Computed values

GAM gives IrCo2NiGa4 (R-3m) an average volume per atom of 13 Å³/atom.
GGA-PBEsol predicts that NaSeO2F (P21/m) has an average volume per atom of 15 Å³/atom.